First-principles data

crystal & system & method & remark & result \\
\hline
OH-terminated amorphous SiO2 (4.1 OH nm⁻²) & reaction C2F3O2* + H* → CF3COOH at a full inhibitor layer of CF3COOH (bound by CF3COOH + OH* → C2O2F3* + H2O; 3.4 per nm²), in-plane cell area 1.45 nm² & transition-state theory on ωB97M-V//r2SCAN+rVV10 & r2SCAN+rVV10 missed its lab check on layers' densities and losses; a lower path may exist; one patch of a glass that a learned potential made; the adsorbed product is no minimum; the loss may only thin the layer; the products lie above the transition state; the slab has a lower form & log10(r_net / s⁻¹) per site at 150 °C, competing reactions neglected 2.0; log10(r_net / s⁻¹) per site at 250 °C, competing reactions neglected 5.0; log10(r_net / s⁻¹) per site at 350 °C, competing reactions neglected 6.7; log10(r_net / s⁻¹) per site at 450 °C, competing reactions neglected 7.6 \\
amorphous Si3N4 with 4.3 NH2 and 4.3 NH per nm² & reaction Ru(tmm)(CO)3 → Ru(tmm)(CO)2* + CO (Ru(tmm)(CO)3 = tricarbonyl(trimethylenemethane)ruthenium) at a full inhibitor layer of butylamine (bound by BuNH2 → C4H11N*; 1.7 per nm²), less one molecule per cell,, 1.16 nm² cell, gas at 10 Pa & transition-state theory on rev-vdW-DF2//r2SCAN+rVV10 & not checked against measurements; a lower path may exist; an unconfirmed saddle; its edge-sharing tetrahedra may be unusually reactive; one patch of a glass that a learned potential made; other bonds change too; the slab has a lower form; the top may be a constrained point on the way into the layer; with estimated vibrations & log10(r_net / s⁻¹) per site at 150 °C, competing reactions neglected -12.4; log10(r_net / s⁻¹) per site at 250 °C, competing reactions neglected -10.1; log10(r_net / s⁻¹) per site at 350 °C, competing reactions neglected -8.5 \\
amorphous HfO2 with 6.7 OH per nm² & reaction O-H* + HfCp2Me2 → O-Hf(C5H5)Me2* + CpH (HfCp2Me2 = bis(cyclopentadienyl)dimethylhafnium), 1.19 nm² cell, gas at 10 Pa & transition-state theory on rev-vdW-DF2//r2SCAN+rVV10 & this method missed its lab check on sticking probabilities; one patch of a glass that a learned potential made; with estimated vibrations & log10(r_net / s⁻¹) per site at 150 °C, competing reactions neglected -6.2; log10(r_net / s⁻¹) per site at 250 °C, competing reactions neglected -5.5; log10(r_net / s⁻¹) per site at 350 °C, competing reactions neglected -5.1; log10(r_net / s⁻¹) per site at 450 °C, competing reactions neglected -4.7 \\
W (110), bare & reaction [I]* + HfCp(NMe2)3 → NMe2* + [I]Hf(C5H5)(NMe2)2 (HfCp(NMe2)3 = (cyclopentadienyl)tris(dimethylamido)hafnium) at a full inhibitor layer of iodoethane (bound by EtI → C2H4* + I* + ½ H2; 2.7 per nm²), cell footprint 1.48 nm², gas pressure set to 10 Pa & transition-state theory on rev-vdW-DF2//r2SCAN+rVV10 & not checked against measurements; with estimated vibrations & log10(r_net / s⁻¹) per site at 150 °C, competing reactions neglected -20.9; log10(r_net / s⁻¹) per site at 250 °C, competing reactions neglected -18.3; log10(r_net / s⁻¹) per site at 350 °C, competing reactions neglected -16.5 \\
Ru (0001), bare & reaction [C6H17N2Si]* + Ru(dmbd)(CO)3 → [C6H17N2Si]Ru(dmbd)(CO)2* + CO (Ru(dmbd)(CO)3 = tricarbonyl(2,3-dimethylbutadiene)ruthenium) at a full inhibitor layer of bis(dimethylamino)dimethylsilane (bound by SiMe2(NMe2)2 → SiC6H17N2* + ½ H2; 1.9 per nm²), cell footprint 1.57 nm², gas pressure set to 10 Pa & transition-state theory on optB88-vdW//r2SCAN+rVV10 & not checked against measurements; an unconfirmed saddle; with estimated vibrations & log10(r_net / s⁻¹) per site at 150 °C, competing reactions neglected -13.7; log10(r_net / s⁻¹) per site at 250 °C, competing reactions neglected -11.7; log10(r_net / s⁻¹) per site at 350 °C, competing reactions neglected -10.2 \\
Mo (110), bare & reaction Hf(NMe2)4 → C8H23HfN4* + H* (by C-H scission; Hf(NMe2)4 = tetrakis(dimethylamido)hafnium) at a full inhibitor layer of butanal (bound by butanal → C4H7O* + ½ H2; 5.9 per nm²), less one molecule per cell,, cell footprint 1.54 nm², gas pressure set to 10 Pa & transition-state theory on rev-vdW-DF2//r2SCAN+rVV10 & not checked against measurements; a product has no bond to the surface, and might desorb; assumes that the H is carried off; with estimated vibrations & log10(r_net / s⁻¹) per site at 150 °C, competing reactions neglected -24.1; log10(r_net / s⁻¹) per site at 250 °C, competing reactions neglected -20.7; log10(r_net / s⁻¹) per site at 350 °C, competing reactions neglected -18.3 \\
OH-terminated amorphous Al2O3 (7.2 OH nm⁻²) & reaction O-H* + Ru(EtCp)2 → O-Ru(EtCp)* + EtCpH (Ru(EtCp)2 = bis(ethylcyclopentadienyl)ruthenium), cell footprint 1.11 nm², gas pressure set to 10 Pa & transition-state theory on HSE06-D3(BJ)//r2SCAN+rVV10 & r2SCAN+rVV10 missed its lab check on sticking probabilities; includes a surface proton's move; one patch of a glass that a learned potential made; the slab has a lower form & log10(r_net / s⁻¹) per site at 150 °C, competing reactions neglected -14.8; log10(r_net / s⁻¹) per site at 250 °C, competing reactions neglected -12.1; log10(r_net / s⁻¹) per site at 350 °C, competing reactions neglected -10.5; log10(r_net / s⁻¹) per site at 450 °C, competing reactions neglected -9.4 \\
amorphous WO3 with an OH density of 4.1 nm⁻², as a model of native W oxide & reaction O-H* + Ru(EtCp)2 → O-Ru(EtCp)* + EtCpH (Ru(EtCp)2 = bis(ethylcyclopentadienyl)ruthenium) at a full inhibitor layer of trimethoxy(propyl)silane (bound by Si(nPr)(OMe)3 + H* → SiC5H13O2* + CH4O; 2.0 per nm²), cell footprint 1.46 nm², gas pressure set to 10 Pa & transition-state theory on optB88-vdW//r2SCAN+rVV10 & not checked against measurements; a surface atom is drawn up, over an unknown barrier; no saddle was found; one patch of a glass that a learned potential made; the products lie above the transition state; with estimated vibrations & log10(r_net / s⁻¹) per site at 150 °C, competing reactions neglected -25.6; log10(r_net / s⁻¹) per site at 250 °C, competing reactions neglected -21.0; log10(r_net / s⁻¹) per site at 350 °C, competing reactions neglected -17.9 \\